Computed values

| Formula | Symmetry | Case | Method | Result |
|---|---|---|---|---|
| TaNbC2 | P-6m2 | - | DFT-PBEsol | crystal density 9.617 g/cm^3; mean NN distance 2.121 Å; a 3.674 Å; lattice constant c 4.401 Å; average Nb-site bond length (4 nearest neighbors) 2.141 Å |
| AlHgLuC$_2$ | P$\bar{4}$m2 | - | DFT-PBE | crystal density 8.544 g/cm^3; mean NN distance 2.362 Å; a 3.793 Å; lattice constant c 5.761 Å; average Hg-site bond length (4 nearest neighbors) 2.348 Å |
| InAlSc$_2$Y$_2$P$_6$ | P2/m | - | DFT-r2SCAN | crystal density 4.067 g/cm^3; mean NN distance 2.698 Å; a 6.688 Å; length of lattice vector b 3.867 Å; lattice constant c 9.400 Å; β (conventional cell) 90.06 degrees |
| FeTiLa$_2$O$_6$ | P4/mmm | - | DFT (LDA) | crystal density 7.155 g/cm^3; mean NN distance 2.036 Å; a 3.834 Å; lattice constant c 7.538 Å; average Fe-site bond length (6 nearest neighbors) 1.900 Å |
| CaV2O6 | Fm-3m | - | DFT-PBE | crystal density 3.758 g/cm^3; mean NN distance 1.959 Å; a 7.492 Å; average V-site bond length (6 nearest neighbors) 1.873 Å |
| Cr$_2$SrBaO$_6$ | Fm$\bar{3}$m | +3% biaxial strain in the (001) plane | DFT-PBEsol | crystal density 6.013 g/cm^3; mean NN distance 2.086 Å; shortest bond length from Ba to its first coordination sphere 2.725 Å; distance from Ba to its farthest first-shell neighbor 2.797 Å; strain along the (001) plane normal -2.350 % |
| GaInAsSb | Pm | - | DFT-PBEsol | crystal density 5.581 g/cm^3; mean NN distance 2.569 Å; a 6.102 Å; length of lattice vector b 4.304 Å; lattice constant c 8.638 Å; β (conventional cell) 90.04 degrees |
| In$_2$CdSe$_2$Te$_2$ | Ama2 | - | DFT-PBE | crystal density 5.262 g/cm^3; mean NN distance 2.704 Å; a 8.689 Å; length of lattice vector b 8.991 Å; lattice constant c 12.20 Å |
| Ge$_2$HfZrO$_6$ | P4/mmm | - | DFT-PBE | crystal density 6.095 g/cm^3; mean NN distance 2.221 Å; a 4.113 Å; lattice constant c 8.229 Å; average Zr-site bond length (6 nearest neighbors) 2.061 Å |
| Cs2PdAgF6 | Fm-3m | - | DFT-PBEsol | crystal density 5.841 g/cm^3; mean NN distance 2.300 Å; a 8.775 Å; average Cs-site bond length (12 nearest neighbors) 3.105 Å |
| GaBNAs | P3m1 | - | r2SCAN+rVV10 | crystal density 4.999 g/cm^3; mean NN distance 2.073 Å; a 2.629 Å; lattice constant c 9.405 Å; average As-site bond length (9 nearest neighbors) 2.725 Å |
| Ga$_2$CO | P$\bar{6}$m2 | - | DFT-PBE | crystal density 5.771 g/cm^3; mean NN distance 2.037 Å; a 3.528 Å; lattice constant c 4.470 Å; average Ga-site bond length (5 nearest neighbors) 2.116 Å |
| In$_2$W$_2$BC | Amm2 | - | DFT-PBEsol | crystal density 11.82 g/cm^3; mean NN distance 2.334 Å; a 2.988 Å; length of lattice vector b 3.015 Å; lattice constant c 19.35 Å; In-site bond distance averaged over the first neighbor shell 2.941 Å |
| SnZrO$_4$ | Pc | - | DFT-PBEsol | crystal density 6.489 g/cm^3; mean NN distance 2.030 Å; a 5.137 Å; length of lattice vector b 5.027 Å; lattice constant c 5.451 Å; β (conventional cell) 95.16 degrees |
| Cd$_3$MgO$_4$ | Cm | - | DFT-PBE | crystal density 5.651 g/cm^3; mean NN distance 2.106 Å; a 12.95 Å; length of lattice vector b 3.545 Å; lattice constant c 6.182 Å; β (conventional cell) 118.2 degrees |
| YPrO$_2$F$_2$ | R3m | - | DFT-PBEsol | crystal density 6.045 g/cm^3; mean NN distance 2.320 Å; a 3.851 Å; lattice constant c 19.24 Å; average Pr-site bond length (8 nearest neighbors) 2.415 Å |